Relaxed structures from a DFT study of interstitial H in amorphous In-Mg oxide (In:Mg = 5:1)

They can include metastable forms and reference structures, such as a clean host or a free molecule. Learned potentials proposed many of the starting structures, and made any amorphous part.

A periodic cell (HIn50Mg10O85, charge +1), relaxed in r2SCAN:
146
Lattice="12.4123 0 0 0 12.4123 0 0 0 12.4123" pbc="T T T"
In 11.448 2.365 0.124
O 5.522 10.106 0.143
Mg 2.124 5.293 0.196
O 7.167 0.335 0.279
O 5.068 2.768 0.532
Mg 9.434 7.931 0.766
In 3.595 11.015 0.786
O 6.936 4.791 0.935
In 10.121 11.432 0.887
In 3.006 2.249 1.028
O 12.382 11.375 1.044
O 3.787 5.828 1.131
O 9.565 5.884 1.231
In 5.704 6.626 1.308
O 0.86 1.905 1.39
O 7.556 7.832 1.554
O 2.153 9.686 1.636
In 8.89 3.616 1.715
In 0.056 9.296 1.709
In 11.609 5.649 1.792
O 10.339 9.446 1.761
O 11.033 3.476 1.881
O 1.244 4.918 2.049
O 8.03 10.746 1.982
In 6.317 9.545 2.079
In 7.628 0.336 2.376
O 2.987 0.38 2.379
O 9.809 0.414 2.43
O 7.42 2.36 2.448
In 0.95 0.072 2.539
In 5.745 3.645 2.451
O 12.154 7.465 2.64
O 4.648 10.695 2.578
O 3.607 3.4 2.824
Mg 8.235 6.247 2.792
O 4.855 7.984 2.791
In 2.993 5.678 2.998
In 0.421 3.264 3.165
O 6.252 5.694 3.278
In 3.216 9.142 3.333
In 9.03 9.343 3.397
O 8.729 4.534 3.711
O 9.347 7.387 3.925
O 0.258 10.978 3.942
O 12.307 1.357 3.962
In 4.271 12.156 3.965
O 11.697 4.952 4.086
O 2.094 7.495 4.066
O 6.964 9.262 4.164
In 10.795 12.2 4.165
O 6.446 12.346 4.258
Mg 5.933 7.518 4.431
In 12.362 6.889 4.61
O 5.771 3.141 4.677
O 9.482 10.757 4.825
O 3.633 5.361 4.907
O 3.249 10.535 4.947
In 3.641 3.228 4.972
O 1.436 3.25 5.194
In 10.123 4.067 5.199
O 3.865 1.155 5.347
In 7.171 4.553 5.282
In 6.629 1.476 5.709
O 7.079 6.581 5.714
In 7.366 10.67 5.682
O 8.37 2.697 5.811
In 1.351 10.705 5.792
In 2.962 7.052 5.978
In 9.113 7.342 5.99
O 11.249 7.975 6.006
In 0.192 1.666 6.084
O 4.836 8.045 6.106
O 10.945 0.181 6.186
O 1.011 6.253 6.519
O 9.396 5.396 6.641
O 11.03 2.933 6.666
O 8.624 9.204 6.657
O 7.89 0.022 6.829
O 1.439 0.171 6.845
Mg 10.278 10.355 6.804
O 2.173 8.86 6.886
O 3.547 3.386 7.144
In 1.561 4.299 7.137
In 9.464 1.359 7.184
O 12.256 10.294 7.228
In 3.446 0.971 7.369
H 3.924 4.927 7.363
In 4.25 9.622 7.422
In 5.932 6.676 7.482
In 0.254 8.18 7.503
O 6.234 10.406 7.527
O 5.634 1.344 7.572
O 6.584 4.535 7.563
O 3.92 5.903 7.61
O 0.799 2.593 8.1
O 3.39 11.364 8.151
Mg 7.887 9.325 8.442
In 8.558 4.841 8.481
O 7.651 7.207 8.523
Mg 6.607 12.238 8.527
In 5.271 3.139 8.647
In 0.241 11.918 8.585
O 10.92 0.692 8.825
O 9.098 2.781 8.838
O 9.787 10.111 8.873
In 11.238 2.919 8.962
O 4.371 8.087 9.071
O 1.745 4.913 9.192
O 3.624 1.741 9.382
O 10.677 5.029 9.475
O 12.371 7.809 9.495
In 3.444 6.194 9.728
O 8.088 0.125 9.909
O 4.816 4.719 9.995
Mg 9.89 11.851 10.024
In 1.84 2.642 10.105
In 3.349 12.025 10.143
O 1.363 0.411 10.206
In 0.152 5.8 10.207
O 6.995 9.326 10.249
O 12.395 10.535 10.268
O 5.482 11.913 10.271
O 6.492 2.554 10.41
O 7.899 5.17 10.529
In 10.709 9.089 10.49
Mg 8.398 2.001 10.56
In 7.496 7.268 10.626
O 12.268 2.982 10.747
In 4.956 9.002 10.871
In 1.309 8.843 10.994
O 2.058 6.815 11.17
O 3.035 10.04 11.162
O 9.484 7.476 11.257
In 7.311 11.092 11.39
In 6.08 4.29 11.549
In 9.828 5.222 11.507
O 5.645 7.082 11.611
O 9.398 10.506 11.587
Mg 0.173 12.017 11.579
In 5.544 1.152 11.678
O 10.814 0.475 11.791
O 2.457 3.528 11.875
O 9.39 3.144 12.052
O 11.901 5.436 12.116
O 3.562 0.419 12.164
O 12.068 8.578 12.172

A periodic cell (HIn50Mg10O85, charge +1), relaxed in HSE06:
146
Lattice="12.4123 0 0 0 12.4123 0 0 0 12.4123" pbc="T T T"
In 11.446 2.361 0.121
Mg 2.16 5.279 0.19
O 5.506 10.093 0.154
O 7.127 0.3 0.304
O 5.053 2.763 0.525
Mg 9.404 7.923 0.777
In 3.591 11.008 0.787
O 6.911 4.788 0.912
In 10.135 11.424 0.896
In 2.998 2.236 1.032
O 12.385 11.363 1.057
O 3.789 5.848 1.15
O 9.561 5.876 1.232
In 5.711 6.622 1.323
O 0.853 1.903 1.405
O 7.544 7.832 1.58
O 2.147 9.686 1.644
In 8.894 3.64 1.705
In 0.056 9.272 1.673
In 11.617 5.648 1.765
O 10.338 9.433 1.755
O 11.032 3.484 1.86
O 1.241 4.906 2.046
O 8.021 10.743 2.005
In 6.313 9.555 2.092
In 7.633 0.338 2.383
O 2.972 0.379 2.383
O 7.436 2.368 2.414
In 5.745 3.628 2.427
In 0.941 0.074 2.548
O 9.805 0.37 2.454
O 12.168 7.45 2.624
O 4.643 10.703 2.574
O 3.62 3.392 2.819
Mg 8.242 6.255 2.811
O 4.877 7.997 2.806
In 2.986 5.654 2.998
In 0.401 3.261 3.163
O 6.263 5.669 3.269
In 3.219 9.137 3.32
In 9.028 9.363 3.396
O 8.748 4.536 3.717
O 9.334 7.416 3.926
O 12.295 1.369 3.968
O 0.256 11.02 3.973
In 4.26 12.158 3.961
O 11.698 4.946 4.09
O 2.114 7.483 4.056
O 6.97 9.287 4.185
In 10.803 12.192 4.184
O 6.434 12.373 4.253
Mg 5.957 7.543 4.44
In 12.396 6.87 4.591
O 5.768 3.124 4.666
O 9.49 10.751 4.84
O 3.626 5.351 4.897
O 3.214 10.544 4.902
In 3.642 3.222 4.97
O 1.438 3.243 5.199
In 10.124 4.096 5.223
In 7.161 4.54 5.23
O 3.836 1.149 5.348
In 6.633 1.48 5.713
O 7.101 6.556 5.692
In 7.386 10.669 5.703
O 8.357 2.714 5.816
In 1.355 10.719 5.8
In 2.982 7.052 5.965
In 9.137 7.351 5.98
O 11.286 7.934 5.987
In 0.194 1.671 6.084
O 4.854 8.038 6.132
O 10.94 0.193 6.192
O 1.049 6.245 6.504
O 11.02 2.926 6.655
O 9.426 5.426 6.669
O 8.644 9.195 6.676
O 7.891 0.035 6.827
Mg 10.279 10.366 6.829
O 1.427 0.173 6.867
O 2.185 8.86 6.869
O 3.558 3.415 7.135
In 1.575 4.297 7.134
In 9.467 1.369 7.173
O 12.262 10.288 7.226
In 3.453 0.946 7.363
H 3.93 4.941 7.36
In 5.957 6.635 7.447
In 0.275 8.175 7.479
In 4.265 9.595 7.473
O 6.242 10.408 7.529
O 5.63 1.353 7.565
O 6.592 4.524 7.565
O 3.943 5.914 7.608
O 0.785 2.616 8.099
O 3.42 11.357 8.155
Mg 7.873 9.327 8.449
In 8.56 4.822 8.468
O 7.602 7.23 8.527
Mg 6.602 12.248 8.532
In 5.252 3.141 8.642
In 0.225 11.915 8.591
O 10.917 0.691 8.828
O 9.109 2.78 8.828
O 9.779 10.117 8.893
In 11.241 2.918 8.964
O 4.3 8.113 9.125
O 1.733 4.928 9.183
O 3.596 1.74 9.351
O 10.69 5.018 9.48
O 12.39 7.814 9.469
In 3.431 6.189 9.71
O 8.082 0.138 9.925
O 4.801 4.718 9.996
Mg 9.881 11.862 10.034
In 1.827 2.625 10.107
In 3.352 12.024 10.145
O 1.367 0.393 10.205
In 0.152 5.816 10.2
O 6.979 9.334 10.262
O 12.389 10.535 10.262
O 5.479 11.94 10.277
O 6.477 2.558 10.411
Mg 8.387 2.023 10.541
O 7.909 5.18 10.504
In 10.704 9.105 10.502
In 7.495 7.274 10.617
O 12.264 2.952 10.747
In 4.95 8.983 10.904
In 1.318 8.838 10.96
O 2.06 6.807 11.163
O 3.026 10.041 11.17
O 9.47 7.492 11.264
In 7.304 11.098 11.385
In 6.078 4.295 11.531
In 9.823 5.224 11.493
O 5.672 7.084 11.63
O 9.392 10.526 11.598
Mg 0.174 12.002 11.582
In 5.547 1.153 11.692
O 10.829 0.472 11.82
O 2.446 3.504 11.877
O 9.388 3.154 12.046
O 11.876 5.454 12.094
O 12.088 8.588 12.14
O 3.567 0.406 12.169

A periodic cell (HIn50Mg10O85, charge -1), relaxed in r2SCAN:
146
Lattice="12.4123 0 0 0 12.4123 0 0 0 12.4123" pbc="T T T"
O 5.566 10.113 0.128
O 7.101 0.408 0.194
In 11.466 2.369 0.179
Mg 2.236 5.214 0.207
O 5.053 2.751 0.506
In 3.601 10.937 0.722
Mg 9.492 8.006 0.77
O 6.942 4.823 0.928
In 10.176 11.462 0.977
In 3.01 2.151 1.124
O 0.055 11.371 1.142
O 3.92 5.666 1.157
O 9.592 5.952 1.234
O 2.239 9.371 1.24
In 5.734 6.671 1.29
O 7.57 7.869 1.546
O 0.827 1.859 1.657
In 8.907 3.62 1.728
O 11.051 3.565 1.829
In 11.652 5.684 1.792
In 0.122 9.294 1.825
O 10.376 9.51 1.846
O 7.988 10.778 1.92
O 1.303 4.933 2.045
In 6.288 9.539 2.084
In 7.518 0.372 2.257
O 9.679 0.579 2.337
O 3.024 0.305 2.383
O 7.385 2.401 2.418
In 5.744 3.691 2.415
O 4.547 10.604 2.567
O 12.161 7.467 2.693
In 0.988 12.364 2.723
Mg 8.289 6.295 2.775
O 4.78 7.962 2.789
O 3.684 3.327 2.858
In 3.048 5.677 3.014
In 0.42 3.31 3.238
O 6.313 5.738 3.302
In 3.045 9.158 3.301
In 9.022 9.458 3.433
O 8.768 4.543 3.706
O 1.142 10.249 3.704
O 9.307 7.488 3.932
In 4.328 12.08 3.978
O 11.715 5.014 4.081
O 2.142 7.393 4.091
O 6.938 9.311 4.149
O 6.489 12.344 4.212
O 11.396 2.195 4.334
H 0.539 0.304 4.378
In 10.002 0.595 4.403
Mg 5.911 7.573 4.431
In 0.028 6.862 4.657
O 9.389 11.01 4.747
O 5.909 3.188 4.755
O 3.684 5.292 4.912
In 3.723 3.18 4.989
In 10.22 3.864 5.125
O 1.507 3.137 5.167
In 7.203 4.728 5.213
O 3.53 10.495 5.169
O 4.075 1.119 5.346
O 8.714 2.092 5.427
In 6.658 1.452 5.716
In 7.376 10.68 5.696
O 7.064 6.707 5.763
In 1.496 10.675 5.805
In 2.998 6.98 6.032
In 9.137 7.313 5.994
O 11.262 7.856 6.068
O 4.833 8.011 6.078
In 0.141 1.726 6.157
O 10.938 0.137 6.258
O 9.21 5.222 6.467
O 1.04 6.194 6.579
O 8.752 9.254 6.598
Mg 10.331 10.527 6.738
O 1.441 0.182 6.846
O 10.959 2.95 6.908
O 2.176 8.831 6.877
O 7.906 12.381 6.93
O 3.576 3.138 7.144
In 1.842 4.334 7.246
O 12.3 10.288 7.185
In 4.278 9.66 7.273
In 3.481 0.964 7.36
In 9.483 1.286 7.386
O 6.615 4.52 7.534
In 5.832 6.639 7.515
In 0.277 8.178 7.541
O 6.276 10.367 7.517
O 5.707 1.358 7.611
O 3.808 5.871 7.65
O 0.872 2.637 8.119
O 3.417 11.37 8.116
Mg 7.971 9.322 8.398
In 8.561 4.852 8.469
O 7.671 7.182 8.486
In 5.238 3.21 8.6
In 0.26 11.879 8.598
Mg 6.628 12.217 8.551
O 10.97 0.684 8.93
O 9.069 2.791 8.898
O 9.849 10.139 8.896
In 11.27 2.976 9.005
O 4.492 8.117 9.01
O 1.767 4.859 9.334
O 3.688 1.718 9.475
O 10.667 5.071 9.482
O 0.014 7.825 9.548
In 3.453 6.255 9.673
O 8.135 0.135 9.933
O 4.797 4.74 10.027
In 1.858 2.611 10.136
Mg 9.935 11.846 10.103
In 3.344 11.993 10.107
O 1.372 0.397 10.211
In 0.172 5.83 10.232
O 7.095 9.36 10.225
O 0.035 10.525 10.34
O 5.494 11.858 10.253
O 6.481 2.584 10.381
O 7.905 5.186 10.535
In 10.78 9.098 10.507
Mg 8.363 2.018 10.605
In 7.529 7.287 10.598
O 12.273 2.955 10.793
In 5.038 9.067 10.783
O 3.1 10.027 11.057
O 2.126 6.791 11.234
O 9.504 7.508 11.259
In 1.396 8.812 11.286
In 7.356 11.105 11.423
In 9.824 5.245 11.53
In 5.453 1.181 11.564
In 6.075 4.293 11.553
O 5.681 7.147 11.601
Mg 0.231 12.003 11.636
O 9.448 10.528 11.655
O 10.889 0.464 11.887
O 2.384 3.39 11.988
O 9.383 3.15 12.063
O 11.888 5.456 12.112
O 3.532 0.363 12.158
O 12.023 8.574 12.264

A periodic cell (HIn50Mg10O85, charge -1), relaxed in HSE06:
146
Lattice="12.4123 0 0 0 12.4123 0 0 0 12.4123" pbc="T T T"
O 5.554 10.088 0.133
O 7.052 0.354 0.24
In 11.466 2.365 0.17
Mg 2.249 5.21 0.201
O 5.041 2.754 0.5
In 3.612 10.924 0.723
Mg 9.458 7.993 0.794
O 6.911 4.827 0.912
In 10.197 11.449 0.982
In 3.006 2.149 1.129
O 0.06 11.356 1.14
O 3.893 5.715 1.174
O 9.586 5.932 1.24
In 5.727 6.673 1.307
O 2.26 9.397 1.292
O 7.555 7.863 1.567
O 0.828 1.858 1.664
In 8.912 3.65 1.719
O 11.048 3.561 1.809
In 11.658 5.675 1.778
In 0.142 9.277 1.801
O 10.383 9.495 1.84
O 1.296 4.915 2.043
O 7.986 10.768 1.95
In 6.288 9.547 2.1
In 7.532 0.368 2.276
O 3.019 0.321 2.403
O 9.682 0.527 2.364
O 7.405 2.407 2.378
In 5.756 3.676 2.399
O 4.559 10.628 2.568
O 12.18 7.452 2.674
In 0.997 12.35 2.712
Mg 8.285 6.303 2.792
O 4.813 7.992 2.803
O 3.711 3.326 2.851
In 3.026 5.659 3.017
In 0.403 3.296 3.236
O 6.313 5.721 3.298
In 3.057 9.169 3.312
In 9.028 9.481 3.432
O 8.768 4.544 3.717
O 1.15 10.251 3.723
O 9.294 7.513 3.928
In 4.328 12.084 3.986
O 11.714 5.009 4.076
O 2.16 7.393 4.087
O 6.953 9.337 4.173
O 6.486 12.371 4.215
H 0.436 0.284 4.331
O 11.381 2.207 4.344
In 10.022 0.587 4.414
Mg 5.929 7.608 4.444
In 0.052 6.846 4.638
O 5.919 3.181 4.765
O 9.398 11.006 4.769
O 3.65 5.272 4.906
In 3.724 3.17 4.98
O 1.502 3.111 5.148
In 10.218 3.87 5.133
In 7.188 4.736 5.19
O 3.531 10.499 5.17
O 4.051 1.117 5.347
O 8.724 2.072 5.429
In 6.675 1.455 5.723
In 7.399 10.677 5.721
O 7.07 6.701 5.757
In 1.498 10.669 5.803
In 3.011 6.975 6.027
In 9.15 7.315 5.978
O 11.286 7.813 6.052
O 4.837 8.012 6.093
In 0.143 1.731 6.155
O 10.945 0.144 6.266
O 9.214 5.235 6.474
O 1.069 6.18 6.564
O 8.771 9.239 6.62
O 1.431 0.175 6.844
Mg 10.332 10.533 6.752
O 10.96 2.949 6.907
O 2.174 8.826 6.868
O 7.912 12.386 6.947
O 3.57 3.143 7.132
In 1.843 4.327 7.242
O 12.301 10.282 7.181
In 4.281 9.659 7.286
In 3.479 0.963 7.354
In 9.495 1.288 7.38
O 6.616 4.521 7.542
In 5.841 6.633 7.507
In 0.281 8.175 7.518
O 6.279 10.37 7.515
O 5.709 1.372 7.6
O 3.835 5.885 7.645
O 0.864 2.648 8.116
O 3.442 11.38 8.12
Mg 7.959 9.322 8.409
In 8.556 4.845 8.459
O 7.636 7.194 8.499
In 5.226 3.211 8.592
In 0.248 11.884 8.591
Mg 6.623 12.233 8.559
O 10.965 0.682 8.93
O 9.077 2.797 8.882
O 9.834 10.139 8.921
In 11.273 2.984 8.999
O 4.459 8.129 9.037
O 1.759 4.867 9.319
O 3.659 1.719 9.446
O 10.679 5.068 9.483
O 0.017 7.825 9.522
In 3.451 6.244 9.655
O 8.127 0.151 9.96
O 4.789 4.732 10.025
In 1.848 2.6 10.137
Mg 9.923 11.855 10.107
In 3.353 11.998 10.11
O 1.377 0.382 10.205
In 0.175 5.837 10.223
O 7.079 9.363 10.239
O 0.025 10.528 10.311
O 5.494 11.89 10.263
O 6.471 2.584 10.392
O 7.92 5.194 10.519
In 10.768 9.114 10.523
Mg 8.361 2.046 10.58
In 7.531 7.291 10.6
O 12.268 2.941 10.786
In 5.03 9.038 10.806
O 3.091 10.024 11.061
O 2.127 6.793 11.205
In 1.389 8.812 11.193
O 9.494 7.522 11.278
In 7.346 11.107 11.419
In 6.074 4.297 11.539
In 9.826 5.248 11.517
In 5.464 1.179 11.592
O 5.704 7.14 11.615
Mg 0.231 11.985 11.626
O 9.441 10.55 11.665
O 10.908 0.462 11.909
O 2.378 3.38 11.988
O 9.384 3.163 12.057
O 11.873 5.484 12.096
O 3.542 0.35 12.168
O 12.064 8.606 12.232

A periodic cell (In50Mg10O85), relaxed in r2SCAN:
145
Lattice="12.4123 0 0 0 12.4123 0 0 0 12.4123" pbc="T T T"
In 11.454 2.351 0.133
O 5.536 10.088 0.119
O 7.074 0.357 0.211
Mg 2.202 5.214 0.2
O 5.039 2.755 0.462
In 3.573 10.931 0.741
Mg 9.467 7.952 0.774
O 6.906 4.825 0.918
In 10.144 11.43 0.954
In 2.996 2.139 1.07
O 12.398 11.338 1.121
O 3.862 5.7 1.161
O 9.572 5.875 1.239
In 5.692 6.674 1.286
O 2.218 9.428 1.409
O 0.83 1.847 1.482
O 7.553 7.841 1.538
In 8.881 3.595 1.708
In 11.626 5.611 1.798
In 0.099 9.26 1.804
O 10.361 9.453 1.816
O 11.022 3.45 1.893
O 8.01 10.762 1.93
O 1.269 4.888 2.059
In 6.294 9.545 2.068
In 7.518 0.353 2.271
O 9.678 0.556 2.328
O 2.94 0.328 2.416
O 7.355 2.385 2.383
In 5.713 3.667 2.369
O 4.583 10.657 2.553
O 12.139 7.409 2.696
In 0.891 12.409 2.683
O 3.664 3.317 2.83
Mg 8.242 6.269 2.757
O 4.793 7.995 2.784
In 3.007 5.679 3.015
In 0.443 3.206 3.193
O 6.258 5.726 3.3
In 3.079 9.189 3.344
In 9.029 9.412 3.418
O 8.688 4.528 3.714
O 0.974 10.534 3.787
O 9.29 7.435 3.919
O 12.173 1.262 4.023
In 4.296 12.096 3.969
O 11.683 4.864 4.096
O 2.114 7.433 4.088
O 6.95 9.309 4.139
O 6.474 12.344 4.22
In 10.16 0.447 4.346
Mg 5.901 7.608 4.429
O 5.898 3.132 4.74
In 12.401 6.779 4.652
O 9.425 10.936 4.753
O 3.66 5.283 4.902
In 3.706 3.161 4.965
O 1.481 3.171 5.149
O 3.503 10.452 5.126
In 10.101 3.928 5.152
In 7.068 4.766 5.173
O 3.919 1.1 5.32
O 8.888 2.012 5.272
In 6.758 1.455 5.677
In 7.384 10.673 5.68
O 7.039 6.722 5.763
In 1.49 10.631 5.849
In 2.982 6.985 6.016
In 9.113 7.315 5.984
O 11.245 7.834 6.041
In 0.252 1.662 6.132
O 4.82 8.014 6.078
O 10.995 0.075 6.255
O 9.216 5.258 6.505
O 1.016 6.175 6.539
O 8.73 9.236 6.609
O 11.037 2.892 6.704
Mg 10.343 10.456 6.735
O 1.467 0.125 6.856
O 2.169 8.806 6.903
O 7.918 12.411 6.884
O 3.567 3.125 7.123
In 1.845 4.329 7.214
O 12.293 10.24 7.223
In 9.549 1.238 7.315
In 4.289 9.638 7.301
In 3.511 0.935 7.357
O 5.717 1.357 7.545
O 6.597 4.51 7.482
In 5.803 6.633 7.522
In 0.256 8.13 7.524
O 6.285 10.384 7.505
O 3.779 5.87 7.629
O 0.855 2.624 8.085
O 3.43 11.343 8.124
Mg 7.946 9.315 8.402
In 8.523 4.87 8.461
O 7.644 7.155 8.492
Mg 6.629 12.23 8.525
In 5.232 3.195 8.565
In 0.243 11.856 8.598
O 9.101 2.792 8.783
O 10.968 0.69 8.903
In 11.28 2.984 8.921
O 9.827 10.13 8.893
O 4.47 8.105 9.013
O 1.748 4.839 9.297
O 3.68 1.698 9.448
O 10.667 5.051 9.452
O 12.399 7.79 9.535
In 3.43 6.223 9.659
O 8.125 0.138 9.91
O 4.825 4.749 9.97
In 1.846 2.595 10.114
Mg 9.924 11.851 10.098
In 3.34 11.977 10.117
O 1.364 0.374 10.207
In 0.163 5.785 10.235
O 7.062 9.333 10.221
O 5.491 11.862 10.234
O 6.488 2.578 10.348
O 0.009 10.505 10.327
Mg 8.382 2.032 10.522
O 7.898 5.163 10.522
In 10.735 9.085 10.508
In 7.507 7.27 10.604
O 12.254 2.953 10.74
In 5.003 9.03 10.801
In 1.331 8.794 11.136
O 3.055 10.005 11.095
O 2.095 6.775 11.203
O 9.489 7.471 11.263
In 7.33 11.092 11.393
In 6.061 4.287 11.527
In 9.817 5.22 11.505
In 5.474 1.17 11.553
O 5.656 7.111 11.595
O 9.416 10.507 11.633
Mg 0.21 11.985 11.633
O 10.858 0.441 11.845
O 2.407 3.415 11.935
O 9.384 3.137 12.04
O 11.875 5.398 12.121
O 3.545 0.352 12.163
O 12.036 8.547 12.241

A periodic cell (HIn50Mg10O85, charge +1), relaxed in r2SCAN:
146
Lattice="12.4123 0 0 0 12.4123 0 0 0 12.4123" pbc="T T T"
In 11.435 2.352 0.118
Mg 2.105 5.296 0.147
O 5.527 10.091 0.162
O 7.117 0.298 0.328
O 5.054 2.769 0.546
Mg 9.386 7.923 0.778
In 3.589 10.999 0.799
In 10.139 11.406 0.917
In 2.994 2.223 1.03
O 6.901 4.807 0.969
O 3.731 5.873 1.125
O 12.398 11.343 1.053
O 9.546 5.879 1.247
In 5.658 6.625 1.329
O 0.847 1.873 1.393
O 7.524 7.796 1.592
In 8.889 3.616 1.712
In 0.059 9.26 1.711
O 2.155 9.643 1.659
In 11.586 5.653 1.802
O 10.346 9.4 1.78
O 11.025 3.463 1.878
O 1.206 4.886 2.011
O 8.072 10.725 1.997
In 6.345 9.545 2.084
In 7.654 0.316 2.401
O 2.992 0.368 2.397
O 7.439 2.341 2.432
In 5.753 3.592 2.448
O 9.839 0.389 2.468
In 0.953 0.052 2.554
O 4.654 10.657 2.573
O 12.193 7.44 2.688
O 3.584 3.414 2.835
Mg 8.193 6.23 2.808
O 4.897 7.982 2.841
In 2.904 5.633 2.959
In 0.417 3.245 3.151
O 6.121 5.626 3.344
In 3.217 9.088 3.341
In 9.071 9.348 3.442
O 8.698 4.527 3.711
O 12.364 1.373 4.007
O 9.291 7.374 3.95
O 0.249 10.982 3.957
In 4.296 12.097 3.957
O 11.679 4.925 4.069
O 2.15 7.371 4.092
O 6.997 9.314 4.181
In 10.822 12.221 4.22
H 4.87 5.487 4.339
O 6.484 12.324 4.267
Mg 5.976 7.652 4.507
O 5.787 3.113 4.679
In 12.365 6.828 4.658
O 3.955 5.394 4.789
O 3.218 10.505 4.913
O 9.518 10.758 4.877
In 3.664 3.119 4.961
O 1.519 3.355 5.165
In 10.118 4.038 5.18
O 3.964 1.068 5.358
In 7.212 4.5 5.352
In 6.612 1.441 5.744
O 7.01 6.543 5.73
In 7.39 10.69 5.714
O 8.382 2.645 5.788
In 1.346 10.729 5.804
In 2.987 7.09 6.035
In 9.063 7.31 6.015
O 11.223 7.907 6.035
In 0.258 1.761 6.116
O 4.844 8.093 6.124
O 10.998 0.223 6.22
O 1.044 6.235 6.509
O 9.311 5.343 6.612
O 11.028 2.95 6.665
O 8.612 9.177 6.676
O 1.449 0.193 6.849
Mg 10.258 10.334 6.848
O 7.916 0.016 6.866
O 2.152 8.895 6.881
O 3.569 3.161 7.102
In 9.488 1.36 7.197
In 1.833 4.367 7.231
O 12.236 10.297 7.228
In 3.468 0.948 7.391
In 5.806 6.55 7.495
In 0.251 8.188 7.498
In 4.265 9.631 7.476
O 6.243 10.426 7.549
O 5.657 1.329 7.62
O 6.58 4.475 7.559
O 3.756 5.91 7.592
O 0.828 2.664 8.081
O 3.371 11.359 8.177
Mg 7.839 9.3 8.446
In 8.529 4.844 8.501
O 7.555 7.156 8.511
In 5.208 3.166 8.634
In 0.224 11.934 8.578
Mg 6.625 12.244 8.564
O 9.108 2.8 8.835
O 10.919 0.715 8.854
In 11.256 2.969 8.934
O 9.755 10.116 8.892
O 4.337 8.151 9.109
O 1.731 4.875 9.291
O 3.629 1.742 9.44
O 10.659 5.059 9.474
O 12.352 7.822 9.487
In 3.413 6.223 9.663
O 8.088 0.146 9.956
O 4.832 4.778 9.973
In 1.822 2.633 10.124
Mg 9.889 11.867 10.055
O 1.351 0.41 10.211
In 0.13 5.829 10.212
In 3.343 12.032 10.166
O 6.994 9.318 10.265
O 12.379 10.538 10.266
O 5.481 11.9 10.291
O 6.472 2.576 10.425
Mg 8.384 2.039 10.544
In 10.69 9.091 10.5
O 7.889 5.163 10.552
In 7.47 7.256 10.618
O 12.245 2.98 10.745
In 4.949 9.003 10.902
In 1.301 8.856 10.985
O 2.05 6.839 11.148
O 3.02 10.059 11.201
O 9.459 7.475 11.267
In 7.31 11.088 11.409
In 9.82 5.227 11.512
In 6.053 4.311 11.556
O 5.641 7.08 11.64
O 9.395 10.5 11.614
Mg 0.175 12.004 11.589
In 5.545 1.156 11.679
O 10.817 0.454 11.822
O 2.446 3.509 11.899
O 9.38 3.148 12.052
O 11.889 5.447 12.124
O 3.564 0.411 12.187
O 12.066 8.569 12.17
